compound & space group & method & cell volume per atom [A^3/atom] \\
\hline
hexagonal Sc$_2$Zr$_3$Pt$_3$ & No. 193 & PBEsol & 19 \\
hexagonal TiWAs$_2$ & No. 187 & PBEsol & 16 \\